First-principles data

Within HSE06 ΔSCF on r2SCAN geometries, a nearest-neighbor Mg_Si–Cu_i pair in α-quartz silica (No. 154) (charge -1, atom: Mg with 4 O at 1.85 to 1.95 Å, part of the defect) (remark: such values missed their lab check, which had only other elements; the frozen core may make Mg's shifts 10 to 20% too large) is found to have a Mg 2p BE shift referenced to the magnesium-on-silicon defect with charge -2 of 1.47 eV.
Within HSE06 ΔSCF on r2SCAN geometries, a nearest-neighbor Mg_In–H_i pair in InP (indium phosphide) (charge 0, atom: Mg with 1 H at 2.06 Å and 3 P at 2.44 to 2.45 Å, part of the defect) (remark: such values missed their lab check, which had only other elements; one k-point can split like atoms by about 0.3 eV; the frozen core may make Mg's shifts 10 to 20% too large) is found to have a Mg 2p BE shift referenced to the magnesium-on-indium defect with charge -1 of 0.86 eV.
A nearest-neighbor Mg_Ti–Nb_Ti pair in tetragonal strontium titanate (charge -1, atom: Mg with 6 O at 2.01 to 2.03 Å, part of the defect) was studied in PBEsol ΔSCF on r2SCAN geometries (remark: such values missed their lab check, which had only other elements; the frozen core may make Mg's shifts 10 to 20% too large), where its Mg 2p BE shift referenced to the magnesium-on-titanium defect with charge -2 equals -0.01 eV.
Nb on Mg's site in MgO (Fm-3m) (charge +3, atom: Mg with 6 O at 2.02 to 2.19 Å, 3.1 Å from the defect) was studied in HSE06 ΔSCF on r2SCAN geometries (remark: such values missed their lab check, which had only other elements; the frozen core may make Mg's shifts 10 to 20% too large), where its Mg 2p BE shift vs. pristine crystal equals 1.29 eV.